r2SCAN+rVV10 gives Hg5Te2Br12 in P1, #1 a formation energy per atom of -0.46 eV per atom.